{"compound": "TaMo (1 0 0)", "space_group": "Cmmm, no. 65", "system": "thickness t = 6.4 Å", "method": "DFT-PBEsol", "DOS near E_F (about ±0.2 eV) [states/eV per atom]": 1.773}
{"compound": "α-Ta2C", "space_group": "P-3m1", "method": "SCAN", "DOS near E_F (about ±0.2 eV) [states/eV per atom]": 0.225, "mean Fermi speed [10⁵ m/s]": 4.910}
{"compound": "Pd4Ni2Si3 (0 1 0)", "space_group": "Amm2, no. 38", "system": "thickness t = 10.6 Å", "method": "DFT (r2SCAN)", "DOS near E_F (about ±0.2 eV) [states/eV per atom]": 0.281}
{"compound": "WGeSi", "system": "(110)-oriented film, ≈9 Å thick, Ge → Pt substitution at the outermost Ge sites", "method": "SCAN", "DOS near E_F (about ±0.2 eV) [states/eV per atom]": 0.606}
{"compound": "CoPdNi (11-20)", "space_group": "P3m1, no. 156", "system": "thickness t = 5.2 Å", "method": "DFT-PBEsol", "DOS near E_F (about ±0.2 eV) [states/eV per atom]": 1.229, "spin polarization around the Fermi energy [%]": -76.86, "largest atomic spin magnetic moment [Bohr magnetons]": 1.978}
{"compound": "fluorite-type PtSn2", "space_group": "Fm-3m", "system": "(111) surface, 7.4 Å film", "method": "WC", "DOS near E_F (about ±0.2 eV) [states/eV per atom]": 0.514}
{"compound": "MoPt", "system": "(100)-oriented film, ~9 Å slab cut parallel to the {0001} planes of the hexagonal parent structure", "method": "DFT-PBE", "DOS near E_F (about ±0.2 eV) [states/eV per atom]": 0.954}
{"compound": "AuIn4", "space_group": "C2/m, no. 12", "method": "AM05", "DOS near E_F (about ±0.2 eV) [states/eV per atom]": 0.387}
{"compound": "PtPdSi2", "space_group": "P21/m", "method": "DFT (r2SCAN)", "DOS near E_F (about ±0.2 eV) [states/eV per atom]": 0.233}
{"compound": "NbTiGe2", "space_group": "Cmmm", "method": "DFT-PBE", "DOS near E_F (about ±0.2 eV) [states/eV per atom]": 0.564}
{"compound": "Ta2BP (11-20)", "space_group": "R-3m, no. 166", "system": "thickness t = 5.0 Å", "method": "DFT (r2SCAN)", "DOS near E_F (about ±0.2 eV) [states/eV per atom]": 0.535}
{"compound": "TaW", "space_group": "Cmmm", "system": "(100) surface, 8.0 Å film", "method": "DFT (r2SCAN)", "DOS near E_F (about ±0.2 eV) [states/eV per atom]": 0.984}
{"compound": "NbSTe", "space_group": "R3m", "system": "sheet, 1 layer", "method": "vdW-DF-C09", "DOS near E_F (about ±0.2 eV) [states/eV per atom]": 1.164}
{"compound": "3R-NbSe2", "system": "two-dimensional crystal, 4 ML", "method": "optB86b-vdW", "DOS near E_F (about ±0.2 eV) [states/eV per atom]": 0.878}
{"compound": "W5Mo", "space_group": "Cmmm", "system": "(010) surface, 6.8 Å film", "method": "DFT (LDA)", "DOS near E_F (about ±0.2 eV) [states/eV per atom]": 0.959}
{"compound": "MoRu (11-20)", "space_group": "P-6m2, no. 187", "system": "thickness t = 5.5 Å", "method": "r2SCAN+SOC", "DOS near E_F (about ±0.2 eV) [states/eV per atom]": 1.042}
{"compound": "BaZrPI (11-20)", "space_group": "R3m, no. 160", "system": "thickness t = 6.1 Å", "method": "DFT-PBE", "DOS near E_F (about ±0.2 eV) [states/eV per atom]": 0.682}
{"compound": "VO2", "system": "(100)-oriented film, ca. 9 Å thick", "method": "optB86b-vdW", "DOS near E_F (about ±0.2 eV) [states/eV per atom]": 0.417, "spin polarization around the Fermi energy [%]": 93.57, "largest atomic spin magnetic moment [Bohr magnetons]": 1.365}
{"compound": "Ni3CuSn2 (11-20)", "space_group": "P-6m2, no. 187", "system": "thickness t = 6.5 Å", "method": "DFT-PBE", "DOS near E_F (about ±0.2 eV) [states/eV per atom]": 0.720}
{"compound": "TaAl12", "system": "(001)-oriented film, ≈8 Å thick, Al → Ag substitution at the outermost Al sites", "method": "PW91", "remark": "doubtful", "DOS near E_F (about ±0.2 eV) [states/eV per atom]": 0.547}
{"compound": "Fe3Al", "space_group": "Fm-3m", "system": "(110) surface, 6.1 Å film", "method": "DFT-PBE", "DOS near E_F (about ±0.2 eV) [states/eV per atom]": 0.985, "spin polarization around the Fermi energy [%]": -45.70, "largest atomic spin magnetic moment [Bohr magnetons]": 2.432}
{"compound": "ZrN (10-10)", "space_group": "P6_3/mmc, no. 194", "system": "thickness t = 11.1 Å", "method": "DFT (LDA)", "DOS near E_F (about ±0.2 eV) [states/eV per atom]": 0.402}
{"compound": "W3Ge2Si4 (0 1 0)", "space_group": "C2/m, no. 12", "system": "thickness t = 9.2 Å", "method": "RPBE", "DOS near E_F (about ±0.2 eV) [states/eV per atom]": 0.575}
{"compound": "TaSi2", "system": "(001)-oriented film, ≈9 Å thick, Ta → Hf substitution at the outermost Ta sites", "method": "DFT-PBE", "DOS near E_F (about ±0.2 eV) [states/eV per atom]": 0.527}
{"compound": "NiH", "system": "(001)-oriented film, ≈11 Å thick, Ni → Co substitution at the outermost Ni sites", "method": "WC", "DOS near E_F (about ±0.2 eV) [states/eV per atom]": 0.713, "spin polarization around the Fermi energy [%]": -54.32, "largest atomic spin magnetic moment [Bohr magnetons]": 1.331}
{"compound": "RbHg2 (1 0 0)", "space_group": "Imma, no. 74", "system": "thickness t = 8.0 Å", "method": "DFT-PBE", "DOS near E_F (about ±0.2 eV) [states/eV per atom]": 0.398}
{"compound": "SrGaAl2Si (11-20)", "space_group": "P-3m1, no. 164", "system": "thickness t = 8.4 Å", "method": "DFT-PBE", "DOS near E_F (about ±0.2 eV) [states/eV per atom]": 0.389}
{"compound": "Co", "space_group": "Fm-3m", "system": "(111) surface, 18.3 Å film", "method": "DFT-PBE", "DOS near E_F (about ±0.2 eV) [states/eV per atom]": 1.102, "spin polarization around the Fermi energy [%]": -72.74, "largest atomic spin magnetic moment [Bohr magnetons]": 1.730}
{"compound": "MoSi2-type CuZr2 (0 0 1)", "system": "thickness t = 22.1 Å", "method": "DFT (LDA)", "DOS near E_F (about ±0.2 eV) [states/eV per atom]": 1.123}
{"compound": "ScN", "system": "(001)-oriented film, ≈11 Å thick, Sc → Ti substitution at the outermost Sc sites", "method": "revPBE", "DOS near E_F (about ±0.2 eV) [states/eV per atom]": 0.308}
{"compound": "2H-NbS2", "system": "two-dimensional crystal, 1-layer-thick film", "method": "r2SCAN+D3(BJ)", "DOS near E_F (about ±0.2 eV) [states/eV per atom]": 0.930}
{"compound": "L12 AuCu3", "space_group": "Pm-3m, no. 221", "method": "DFT-PBE", "DOS near E_F (about ±0.2 eV) [states/eV per atom]": 0.287}